1. Hf₂Ta₄C₅ (hafnium tantalum carbide) (C2/m, no. 12): HSE DOS within ~0.4 eV of E_F 0.231 states/eV per atom
2. Sc₁₀Ga₃As₃ (scandium gallium arsenide) (P6̄2m, no. 189): GGA-PBEsol (remark: doubtful: the average over energy may be far from the value at the Fermi level itself, and can even change the other way) DOS within ~0.4 eV of E_F 0.756 states/eV per atom
3. RuPtAl₄ intermetallic (R3̄m, no. 166), neutral ruthenium-on-aluminum antisite (10-fold site), supercell of 24 atoms: r²SCAN DOS within ~0.4 eV of E_F 0.531 states/eV per atom
4. Hf₄GePN₂ (P6̄m2, no. 187), neutral interstitial oxygen atom, supercell of 32 atoms: HSE DOS within ~0.4 eV of E_F 0.256 states/eV per atom
5. Ni₅SnGe (nickel tin germanide) (P4/mmm, no. 123): r²SCAN (remark: doubtful: the average over energy may be far from the value at the Fermi level itself, and can even change the other way) DOS within ~0.4 eV of E_F 0.441 states/eV per atom
6. Zr₄S₅SeTe₂ (Pm, no. 6), bromine atom occupying a sulfur lattice site (site 5 of 5), 1/15 substitution: HSE06+D3(BJ) DOS within ~0.4 eV of E_F 0.217 states/eV per atom
7. MoRu₂Ni₂ intermetallic (I4mm, no. 107), tungsten atom occupying a molybdenum lattice site, 1/5 substitution: BLYP DOS within ~0.4 eV of E_F 1.246 states/eV per atom
8. TiMo5IrAg (Pmm2), Pt substituting for Ag, 1 in 4: vdW-DF-cx DOS within ~0.4 eV of E_F 0.999 states/eV per atom